compound  space group  method  magnetization M [μ_B/atom]
ScZrTcZn  F-43m  DFT-r2SCAN  0.00
Li$_{2}$ZrN$_{2}$  P$\bar{3}$m1, #164  DFT-HSE06  0.00